Compound & Space group & System & Functional & Remark & Result \\
\hline
ordered Ga$_{0.75}$Al$_{0.25}$P & No. 215 & Mn incorporated on the Al sublattice, alloy with ordered site occupancies & hybrid DFT (HSE06) & this method missed its lab check & lowest stable charge state q -1 e \\
amorphous HfO$_{2}$ with 6.7 F/nm² & - & ligand transfer F* + B(CH3)3 → CH3* + BF(CH3)2, which hands CH3 to a top Hf atom (originally bonded to 5 F and 1 O), simulation cell with a 1.19 nm² cross-section parallel to the surface & transition-state theory on r²SCAN+rVV10 & this method missed its lab check on barriers; a lower path may exist; one patch of a glass that a learned potential made; the products lie above the transition state; the surface is metastable, as it has a lower form & log10 of the reaction rate per free site (s⁻¹) from the gas at 1 Torr and 150 °C -4.8; log10 of the reaction rate per free site (s⁻¹) from the gas at 1 Torr and 250 °C -3.9; log10 of the reaction rate per free site (s⁻¹) from the gas at 1 Torr and 350 °C -3.3; log10 of the first-order rate constant in s⁻¹ for reaction of the adsorbed reactant at 150 °C 1.4; log10 of the first-order rate constant in s⁻¹ for reaction of the adsorbed reactant at 250 °C 3.7; log10 of the first-order rate constant in s⁻¹ for reaction of the adsorbed reactant at 350 °C 5.2 \\
rupture of the Si–N bond of Si(CH$_{3}$)$_{2}$(NH$_{2}$)-NHSiH$_{3}$ (a molecular model of SiCN) in water on attack by HO$_{2}$⁻ (whose O–O linkage stays intact) & - & with 3 extra explicit water molecules and 1 M etchant, via an associative route & ωB97M-V/SMD//B3LYP-D4 & this method missed its lab check & ΔE$_{el}$(separated reactants → reactant complex) -42.7 kJ/mol; ΔE$_{elec}$ of TS1 (Si-O formation) vs. separated reactants -9.5 kJ/mol; electronic energy of INT (adduct) relative to infinitely separated reactants -22.1 kJ/mol; electronic energy of TS2 (Si-N bond cleavage and H transfer) relative to the separated reactants 11.3 kJ/mol; electronic energy of the product complex relative to the isolated reactants -61.9 kJ/mol \\
non-crystalline In-Ga oxide of metal composition In:Ga = 1:2 & - & Ga atom (bonded to 5 O; 3.68 Å from the defect) at an O vacancy (charge 0; the missing O was bonded to 1 In and 2 Ga; nearest metals Ga at 1.5 Å, In at 1.5 Å, Ga at 2.5 Å, Ga at 3.3 Å and In at 3.4 Å) & DFT (r2SCAN) & not checked against measurements; a learned potential made the glass; with the core hole its sign may differ & initial-state chemical shift of the Ga 1s binding energy from its mean in the defect-free film 0.58 eV; Ga 1s binding energy shift without final-state effects, relative to the same atom in the absence of the defect 0.39 eV \\
4H-silicon carbide & - & complex formed by vanadium incorporated on the Si sublattice and a H interstitial defect, 4H polytype, charge -2, spin 1, on the quasi-cubic site of Si, about Cs symmetry, nucleus: C with 3 Si at 1.82 to 1.84 Å and 1 V at 2.07 Å, 2.07 Å from the atom with the most spin & r²SCAN on HSE06 geometries & in a test radical the isotropic part was over 25% off the all-electron value & ¹³C isotropic hyperfine parameter a$_{iso}$ -10.3 MHz; ¹³C anisotropic hyperfine parameter b (A∥ = a + 2b) 0.27 MHz \\
hydrogen-free a-SiOC containing 9 at.% carbon (Si$_{42}$C$_{10}$O$_{64}$ cell) & - & reaction Si-C + H2S → Si-SH + H-C of one molecule with one Si-C bond, one low-product-energy Si–C bond of 1.97 Å, attacked Si with 3 O and 1 C neighbours, leaving C with 4 Si neighbours, bond angles of 100°, 110° and 111° to it at the leaving C & PBE0-D3(BJ) on r²SCAN+rVV10 geometries & not checked against measurements; the glass is a bond-switching model & energy of the molecular precursor state relative to the gas-phase molecule plus the empty glass -0.48 eV \\
gaseous Zr(NHMe)(NMe2)3 & - & name: tris(dimethylamido)(methylamido)zirconium & ωB97M-V//ωB97X-D3(BJ) & not checked against measurements; the ion is at best metastable & AEA -0.43 eV; anion VDE 0.36 eV \\
amorphous In-Ga-Zn oxide (In:Ga:Zn = 1:1:4) & - & O atom (bonded to 1 Ga and 2 Zn; 3.10 Å from the defect) at an O vacancy (charge 0; the missing O was bonded to 1 In, 1 Ga and 2 Zn; nearest metals Ga at 1.6 Å, Zn at 1.7 Å, In at 2.1 Å, Zn at 2.6 Å and Ga at 3.3 Å) & LAK on r²SCAN geometries & such values missed their lab check; a learned potential made the glass & C_Q(¹⁷O) 5.04 MHz \\